{"compound": "ordered Sc0.25Ga0.25Al0.5N", "space_group": "Cm", "method": "PET-OMAD-S (machine-learned potential)", "G_VRH [GPa]": 77.10, "Young's modulus (Voigt–Reuss–Hill average) [GPa]": 201.6, "Voigt-Reuss-Hill Poisson ratio ν_VRH": 0.307, "vL (polycrystal) [km/s]": 8.304, "isotropic aggregate VS [km/s]": 4.379, "θD from elastic constants [K]": 643.9}
{"compound": "ordered LaP0.75Sb0.25", "space_group": "Cmmm", "method": "PET-OMat-S (machine-learned potential)", "G_VRH [GPa]": 35.87, "Young's modulus (Voigt–Reuss–Hill average) [GPa]": 90.71, "Voigt-Reuss-Hill Poisson ratio ν_VRH": 0.265, "vL (polycrystal) [km/s]": 4.543, "isotropic aggregate VS [km/s]": 2.571, "θD from elastic constants [K]": 275.6}
{"compound": "ordered NaCd0.5Zn1.5Al0.5Ga0.5O4", "space_group": "P1", "method": "r2SCAN meta-GGA", "G_VRH [GPa]": 37.19, "Young's modulus (Voigt–Reuss–Hill average) [GPa]": 100.6, "Voigt-Reuss-Hill Poisson ratio ν_VRH": 0.352, "vL (polycrystal) [km/s]": 5.856, "isotropic aggregate VS [km/s]": 2.799}
{"compound": "MgIn2S4 (magnesium thioindate)", "space_group": "P-42m", "method": "DFT (PBEsol)", "G_VRH [GPa]": 17.86, "Young's modulus (Voigt–Reuss–Hill average) [GPa]": 45.95, "elastic tensor component C11 [GPa]": 51.76, "elastic tensor component C12 [GPa]": 36.22, "elastic tensor component C13 [GPa]": 26.70}
{"compound": "Ti2HfBa3O9", "space_group": "P-3m1", "method": "DFT (PBEsol)", "G_VRH [GPa]": 111.1, "Young's modulus (Voigt–Reuss–Hill average) [GPa]": 275.2, "elastic tensor component C11 [GPa]": 324.6, "elastic tensor component C12 [GPa]": 102.1, "elastic tensor component C13 [GPa]": 100.6}
{"compound": "Be4MgSSe4", "space_group": "I-4m2", "method": "PET-MAD-S 1.6 (machine-learned potential)", "G_VRH [GPa]": 42.53, "Young's modulus (Voigt–Reuss–Hill average) [GPa]": 106.6, "elastic tensor component C11 [GPa]": 144.0, "elastic tensor component C12 [GPa]": 19.90, "elastic tensor component C13 [GPa]": 49.72, "elastic tensor component C33 [GPa]": 121.3}
{"compound": "NbInTlRbTe4", "space_group": "I222", "method": "PET-OMat-S (machine-learned potential)", "G_VRH [GPa]": 4.20, "Young's modulus (Voigt–Reuss–Hill average) [GPa]": 11.42, "Voigt-Reuss-Hill Poisson ratio ν_VRH": 0.358, "vL (polycrystal) [km/s]": 1.892, "isotropic aggregate VS [km/s]": 0.889, "θD from elastic constants [K]": 87.61}
{"compound": "AuCuPt2", "space_group": "I4/mmm", "method": "PET-OMAD-S (machine-learned potential)", "G_VRH [GPa]": 46.95, "Young's modulus (Voigt–Reuss–Hill average) [GPa]": 131.3, "elastic tensor component C11 [GPa]": 253.0, "elastic tensor component C12 [GPa]": 218.0, "elastic tensor component C13 [GPa]": 185.6, "elastic tensor component C33 [GPa]": 262.7}
{"compound": "RhIrTi2Sb2", "space_group": "P-4m2", "method": "r2SCAN meta-GGA", "G_VRH [GPa]": 66.91, "Young's modulus (Voigt–Reuss–Hill average) [GPa]": 176.6, "maximum zone-centre vibrational frequency of the computational cell [1/cm]": 282.7, "energy relative to the composition-weighted average of TiRhSb and TiIrSb in their F-43m forms [meV/atom]": 0.449, "Voigt-Reuss-Hill Poisson ratio ν_VRH": 0.320, "vL (polycrystal) [km/s]": 5.247}
{"compound": "ordered Al0.25In0.75P", "space_group": "Cm", "method": "PET-OMAD-S (machine-learned potential)", "G_VRH [GPa]": 31.63, "Young's modulus (Voigt–Reuss–Hill average) [GPa]": 82.25, "maximum zone-centre vibrational frequency of the computational cell [1/cm]": 390.3, "energy relative to the composition-weighted average of InP and AlP in their P63mc forms [meV/atom]": 13.25, "Voigt-Reuss-Hill Poisson ratio ν_VRH": 0.300, "hardness (Vickers, empirical estimate) [GPa]": 4.777}
{"compound": "TaW2CN2", "space_group": "Amm2", "method": "PET-OMAD-S (machine-learned potential)", "G_VRH [GPa]": 188.9, "Young's modulus (Voigt–Reuss–Hill average) [GPa]": 480.3, "Voigt-Reuss-Hill Poisson ratio ν_VRH": 0.271, "vL (polycrystal) [km/s]": 6.194, "isotropic aggregate VS [km/s]": 3.471, "θD from elastic constants [K]": 527.1}
{"compound": "Rb4ZnSb2", "space_group": "R-3m", "method": "PET-OMAD-S (machine-learned potential)", "G_VRH [GPa]": 6.85, "Young's modulus (Voigt–Reuss–Hill average) [GPa]": 17.32, "elastic tensor component C11 [GPa]": 23.61, "elastic tensor component C12 [GPa]": 9.14, "elastic tensor component C13 [GPa]": 3.25, "elastic tensor component C33 [GPa]": 31.51}
{"compound": "Hf3SeS2", "space_group": "Cmcm", "method": "PET-MAD-S 1.6 (machine-learned potential)", "G_VRH [GPa]": 96.90, "Young's modulus (Voigt–Reuss–Hill average) [GPa]": 238.9, "maximum zone-centre vibrational frequency of the computational cell [1/cm]": 343.5, "energy relative to the composition-weighted average of HfSe and HfS in their P63/mmc forms [meV/atom]": 17.73, "Voigt-Reuss-Hill Poisson ratio ν_VRH": 0.233, "vL (polycrystal) [km/s]": 5.115}
{"compound": "ordered Sc0.4In0.6N", "space_group": "Imm2", "method": "MACE-MPA-0 (machine-learned potential)", "G_VRH [GPa]": 41.85, "Young's modulus (Voigt–Reuss–Hill average) [GPa]": 112.0, "Voigt-Reuss-Hill Poisson ratio ν_VRH": 0.338, "vL (polycrystal) [km/s]": 5.634, "isotropic aggregate VS [km/s]": 2.788, "θD from elastic constants [K]": 373.2}
{"compound": "ordered Ga0.2Al0.8P0.2Sb0.8", "space_group": "R3m", "method": "MACE-MPA-0 (machine-learned potential)", "G_VRH [GPa]": 26.35, "Young's modulus (Voigt–Reuss–Hill average) [GPa]": 68.49, "elastic tensor component C11 [GPa]": 96.14, "elastic tensor component C12 [GPa]": 39.18, "elastic tensor component C13 [GPa]": 33.58, "elastic tensor component C33 [GPa]": 108.4}
{"compound": "In2SeS", "space_group": "P2/m", "method": "SevenNet-0+D3(BJ) (machine-learned potential)", "G_VRH [GPa]": 13.98, "Young's modulus (Voigt–Reuss–Hill average) [GPa]": 37.03, "maximum zone-centre vibrational frequency of the computational cell [1/cm]": 275.4, "energy relative to the composition-weighted average of InS and InSe in their R-3m forms [meV/atom]": 3.969, "Voigt-Reuss-Hill Poisson ratio ν_VRH": 0.325}
{"compound": "TaLiN2", "space_group": "I-42d", "method": "DFT (PBEsol)", "G_VRH [GPa]": 43.34, "Young's modulus (Voigt–Reuss–Hill average) [GPa]": 109.8, "elastic tensor component C11 [GPa]": 109.0, "elastic tensor component C12 [GPa]": 42.28, "elastic tensor component C13 [GPa]": 71.03}
{"compound": "Sn2ZrO6", "space_group": "P-31m", "method": "DFT (PBEsol)", "G_VRH [GPa]": 94.91, "Young's modulus (Voigt–Reuss–Hill average) [GPa]": 244.6, "elastic tensor component C11 [GPa]": 337.1, "elastic tensor component C12 [GPa]": 155.9, "elastic tensor component C13 [GPa]": 142.2}
{"compound": "TaAu3SeTe3", "space_group": "R3m", "method": "MACE-MPA-0 (machine-learned potential)", "G_VRH [GPa]": 11.44, "Young's modulus (Voigt–Reuss–Hill average) [GPa]": 29.86, "elastic tensor component C11 [GPa]": 42.13, "elastic tensor component C12 [GPa]": 19.59, "elastic tensor component C13 [GPa]": 16.17, "elastic tensor component C33 [GPa]": 41.31}
{"compound": "ordered TiSi0.5Ge0.5O4", "space_group": "I-4m2", "method": "SevenNet-0 (machine-learned potential)", "G_VRH [GPa]": 65.05, "Young's modulus (Voigt–Reuss–Hill average) [GPa]": 178.2, "elastic tensor component C11 [GPa]": 339.9, "elastic tensor component C12 [GPa]": 162.7, "elastic tensor component C13 [GPa]": 156.3, "elastic tensor component C33 [GPa]": 425.8}
{"compound": "ordered W0.375Mo0.625", "space_group": "P-4m2", "method": "DFT (PBEsol)", "G_VRH [GPa]": 141.7, "Young's modulus (Voigt–Reuss–Hill average) [GPa]": 367.1, "elastic tensor component C11 [GPa]": 480.8, "elastic tensor component C12 [GPa]": 227.0, "elastic tensor component C13 [GPa]": 185.1, "elastic tensor component C33 [GPa]": 529.1}
{"compound": "FeMnCa4N4", "space_group": "Cm", "method": "MACE-MPA-0 (machine-learned potential)", "remark": "not the ground state", "G_VRH [GPa]": 41.73, "Young's modulus (Voigt–Reuss–Hill average) [GPa]": 105.2, "maximum zone-centre vibrational frequency of the computational cell [1/cm]": 592.7, "energy relative to the composition-weighted average of Ca2FeN2 and Ca2MnN2 in their C2/m forms [meV/atom]": -6.469, "Voigt-Reuss-Hill Poisson ratio ν_VRH": 0.261, "vL (polycrystal) [km/s]": 6.048}
{"compound": "HfScMg", "space_group": "I4mm", "method": "PET-MAD-S 1.6 (machine-learned potential)", "G_VRH [GPa]": 26.88, "Young's modulus (Voigt–Reuss–Hill average) [GPa]": 69.34, "elastic tensor component C11 [GPa]": 107.1, "elastic tensor component C12 [GPa]": 7.79, "elastic tensor component C13 [GPa]": 48.43, "elastic tensor component C33 [GPa]": 72.86}
{"compound": "Ca4SeSF4", "space_group": "Cmmm", "method": "PET-MAD-S 1.6+D3(BJ) (machine-learned potential)", "G_VRH [GPa]": 29.41, "Young's modulus (Voigt–Reuss–Hill average) [GPa]": 76.87, "maximum zone-centre vibrational frequency of the computational cell [1/cm]": 421.0, "energy relative to the composition-weighted average of Ca2SeF2 and Ca2SF2 in their I4/mmm forms [meV/atom]": 2.599, "Voigt-Reuss-Hill Poisson ratio ν_VRH": 0.307, "vL (polycrystal) [km/s]": 5.558}